First-principles data

- cubic rhodium (Rh) (space group Fm-3m, no. 225), [11-2]-oriented open step edge on the (111) face, non-reconstructed (243) vicinal slab, 1 ML step height, 8.0 Å terrace width: LDA on rescaled PBEsol geometries (remark: such dipoles came out smaller than the few measured ones) step dipole moment per period (positive if it lowers the work function) 0.363 D
- cubic copper (Cu) (space group Fm-3m, no. 225), [11-2]-oriented open step edge on the (111) face, non-reconstructed (132) vicinal slab, 1 ML step height, 5.0 Å terrace width: r2SCAN+rVV10 on rescaled PBEsol geometries (remark: such dipoles came out smaller than the few measured ones) step dipole moment per period (positive if it lowers the work function) 0.268 D
- cubic molybdenum (Mo) (space group Im-3m, no. 229), surface step with line direction [1-11] on the (110) plane, non-reconstructed (4 3 -1) vicinal slab, 1 ML step height, 8.9 Å terrace width: RPBE on rescaled PBEsol geometries (remark: such dipoles came out smaller than the few measured ones) step dipole moment per period (positive if it lowers the work function) 0.156 D
- hexagonal titanium (Ti) (space group P6_3/mmc, no. 194), [1-100]-oriented open step edge on the (0001) face, unreconstructed monatomic steps, vicinal (11-24) surface, terrace width 2.9 Å, averaged over the two alternating steps: LDA on rescaled PBEsol geometries (remark: such dipoles came out smaller than the few measured ones) step dipole moment per period (positive if it lowers the work function) 0.557 D
- cubic iridium (Ir) (space group Fm-3m, no. 225), [11-2]-oriented open step edge on the (111) face, non-reconstructed (354) vicinal slab, 1 ML step height, 10.8 Å terrace width: PBEsol (remark: such dipoles came out smaller than the few measured ones) step dipole moment per period (positive if it lowers the work function) 0.384 D
- molybdenum disilicide (MoSi2), surface step with line direction [1-11] on the (110) plane, C11b structure, unreconstructed, one layer high, from the vicinal (2 1 -1) surface with terraces 5.9 Å wide, second lowest-energy edge termination in PBEsol at midway chemical potentials, whose least coordinated atom is Si with 5 neighbours, with 1 more Si atom per period than the crystal and its terraces would have: r2SCAN+rVV10 on rescaled PBEsol geometries (remark: such dipoles came out smaller than the few measured ones) step dipole moment per period (positive if it lowers the work function) -0.728 D
- WSi2, step along [001] on the (110) surface, C11b structure, unreconstructed, one layer high, from the vicinal (310) surface with terraces 4.5 Å wide: RPBE on rescaled PBEsol geometries (remark: such dipoles came out smaller than the few measured ones) step dipole moment per period (positive if it lowers the work function) -0.401 D
- hexagonal ruthenium (Ru) (space group P6_3/mmc, no. 194), close-packed step edges (alternating A/B) on the (0001) face, unreconstructed monatomic steps, vicinal (0 1 -1 12) surface, terrace width 14.0 Å, averaged over the two alternating steps: PBEsol (remark: such dipoles came out smaller than the few measured ones) step dipole moment per period (positive if it lowers the work function) 0.197 D